Simulation summary

RPBE run on Ru3 cluster on Ru(0001), lowest-energy isomer identified, without surface reaction (remark: the same calculation in r2SCAN+rVV10 missed its lab check) finished: energy gain per atom on clustering of isolated adatoms (positive if clustering is favourable) = 0.30 eV, detachment energy of one atom to an isolated adatom = 0.69 eV, E_form per atom (vs. bulk metal) = 0.89 eV, average energy per atom needed to remove all atoms of the cluster from the surface to vacuum as free atoms = 5.08 eV
r2SCAN+rVV10 run on Pt single atom on pristine 1T-phase HfSe2 monolayer, free-standing (remark: this method missed its lab check; may not be converged) finished: E_sheet + E_free atom − E_sheet+atom at the most stable site = 4.57 eV, saddle-point energy for passing through, measured from the free-atom limit = -3.20 eV, most favorable site energy measured from bulk platinum = 1.54 eV, ΔE_TS for passing through the sheet (ref. bulk Pt) = 2.91 eV
HSE06 on r2SCAN geometries run on amorphous In-Ga-Zn oxide (In:Ga:Zn = 1:3:6), O atom (neighbours Ga at 1.87 Å (which has 3 O), Ga at 1.96 Å (5 O), Zn at 2.19 Å (4 O), In at 2.32 Å (6 O); 4.8 Å from the defect) at an O vacancy holding one H (charge 0; as H on metal; the missing O was bonded to 1 Ga and 3 Zn; nearest metals Ga at 1.8 Å, Zn at 1.9 Å, Zn at 2.2 Å, Zn at 2.7 Å and Zn at 3.3 Å) (remark: not checked against measurements; a learned potential made the glass; this form is never the stable one in HSE06) finished: ¹⁷O isotropic hfcc = -42.5 MHz, smallest-magnitude principal value of the ¹⁷O hyperfine tensor = -32.0 MHz, oxygen-17 principal hyperfine parameter A of intermediate magnitude = -32.3 MHz, largest-magnitude principal value of the ¹⁷O hyperfine tensor = -63.1 MHz
HISS run on oxygen-vacancy–nitrogen complex near the amorphous SiO2/amorphous InGaZnO4 interface (model no. 2), distance from interface 1 into the amorphous InGaZnO4: 3.2 Å (remark: one site in one model; not checked against measurements) finished: energy gain on capture of a free N atom (positive if bound) without change of the charge state +1 = 3.32 eV, energy gain on capture of a free N atom (positive if bound) without change of the charge state 0 = 4.20 eV, N binding energy with E_F at the conduction band edge of a-InGaZnO4 (free-atom reference, positive = bound) = 6.16 eV
ωB97M-V//ωB97X-D3(BJ) run on Al(CH3)3 + Si2H6 → Al(SiH3)(CH3)2 + SiH3CH3 (silylation, gas phase) (remark: not checked against measurements) finished: enthalpy barrier at 298 K with respect to the free reactants on the singlet potential energy surface = 127.9 kJ mol⁻¹
transition-state theory on r2SCAN+rVV10 run on amorphous SiO2 with 4.1 OH per nm², (ethylcyclopentadienyl)(pyrrolyl)ruthenium adsorbed on a full inhibitor layer of bis(dimethylamino)dimethylsilane (bound by SiMe2(NMe2)2 + H* → SiC4H12N* + C2H7N; 2.1 per nm²), less one molecule per cell,, 1.45 nm² cell (remark: not checked against measurements; one patch of a glass that a learned potential made; the reference layer relaxed to a lower form; the slab has a lower form; with estimated vibrations) finished: Arrhenius activation energy for molecular desorption (250 °C) = 0.91 eV, log10(A_des / s⁻¹) for molecular desorption at 250 °C = 18.0, log10 k_des (k_des in s⁻¹) for desorption of the intact molecule at 150 °C = 7.1, log10 k_des (k_des in s⁻¹) for desorption of the intact molecule at 250 °C = 9.2, log10 k_des (k_des in s⁻¹) for desorption of the intact molecule at 350 °C = 10.6
PBEsol (partly with r2SCAN force constants) + T-matrix and Boltzmann transport run on zinc-blende BP, substitutional carbon impurity at the boron site, q = +1, defect density 1×10²⁰ cm⁻³, without phonon-carrier scattering (remark: the same calculation in r2SCAN missed its lab check on dopants that give free carriers) finished: lattice thermal conductivity κ_L at 300 K in the mass-only approximation for defect scattering = 495 W/m·K, κ_lat at 300 K with the defect modeled as a pure force-constant perturbation = 466 W/m·K
HSE run on ZnGaInO4 (P2/m, no. 10), aluminum–vacancy complex (Al_Zn–Vac_In), Ga and Zn ordered in rows, charge -1, spin 1/2, on the In site with 6 O at a mean 2.19 Å, about Cs symmetry, nucleus: Al with 4 O at 1.75 to 1.84 Å, part of the defect, 5.74 Å from the atom with the most spin (remark: the isotropic part lacks core polarization) finished: principal ²⁷Al hyperfine coupling of smallest magnitude = -0.08 MHz, aluminum-27 A-tensor principal value ranked second by magnitude = -0.13 MHz, principal ²⁷Al hyperfine coupling of largest magnitude = 0.20 MHz
HSE run on N_ads on the S surface of free-standing monolayer 2H-MoSSe (Janus) (remark: the same atoms are lower as another defect; not checked against measurements) finished: E^f[D^0] with N2(g) as the reservoir = 4.01 eV
r2SCAN+rVV10 run on H-terminated Si(110), band of the Si-H stretch of SiH bonded to Ge and two Si (2 modes per cell) at the reacting site before the step H* + H* → H2(g) (at two bonded surface atoms (Si-H and Ge-H)), cell area 1.3 nm² finished: harmonic band position averaged over modes with intensities as weights = 2152 cm^-1, anharmonic wavenumber ν̃_anh (Morse approximation) = 2072 cm^-1, harmonic wavenumber after deuteration (H → D) = 1547 cm^-1
GGA-PBEsol run on WSi2, surface step with line direction [1-11] on the (110) plane, C11b structure, unreconstructed, one layer high, from the vicinal (2 1 -1) surface with terraces 5.9 Å wide, second lowest-energy edge termination in PBEsol at midway chemical potentials, whose least coordinated atom is Si with 5 neighbours, with 1 more Si atom per period than the crystal and its terraces would have (remark: the same calculation in r2SCAN+rVV10 missed its lab check) finished: formation energy per step period at the center of the chemical potential range bounded by the pure elements = 517 meV, step line energy at the midpoint of the chemical potential range bounded by the pure elements = 114.5 meV/Å, formation energy per step period at the chemical potential of elemental tungsten = 853 meV, formation energy per step period at the chemical potential of elemental silicon = 182 meV
r2SCAN + Landauer transport run on interstitial C solute at the 48.9° asymmetric Σ51 GB, (1 -4 0)/(-10 -2 7), in bcc Mo, rank 90 among 123 sites, lowest MLIP energy first, solute density 0.81 nm⁻² (remark: this method missed its lab check on pure metals' clean boundaries) finished: increase in resistance-area product over the clean boundary = 0.020 fΩ m², RA product = 1.04 fΩ m², 1 − T̄ for electrons incident from the (1 -4 0) grain (T̄ = mean transmission probability) = 56.8 %, 1 − T̄ for electrons incident from the (-10 -2 7) grain (T̄ = mean transmission probability) = 54.7 %, Landauer–Büttiker conductance per unit area = 0.5368 ×10¹⁵ S/m²
r2SCAN+rVV10 run on Ga-substitutional Zn in freestanding ML GaTe finished: ground-state charge for electron chemical potential at midgap = -1 e
r2SCAN-D4//ωB97X-D3(BJ) run on gas-phase electron–ReBr3 collision process yielding the ReBr2⁺ fragment ion, a neutral Br atom and 2 free electrons (remark: not checked against measurements) finished: 0 K thermochemical limit for the reaction = 11.43 eV
ωB97M-V/SMD//B3LYP-D4 run on the intermediate in the aqueous cleavage of the Si-O bond of Si(OH)F2-OSiH3 (a cluster model of SiO2) by OH⁻, 3 further explicit waters, etchant at 1 mol/L, associative path; at this point: adduct finished: Si-O WBO (bond to leaving group) = 0.67, intrinsic atomic orbital partial charge on the central silicon atom = 1.95 e, IAO atomic charge on the departing O atom = -1.03 e
DD-r2SCAN run on beta-Si3N4, substitutional iridium impurity at the silicon site, μ_tot(q = +1) = 0 μB, μ_tot(q = 0) = 1 μB finished: ΔQ (+1/0) = 1.82 amu^½ Å, maximum displacement of any atom between the q = +1 and q = 0 geometries = 0.13 angstrom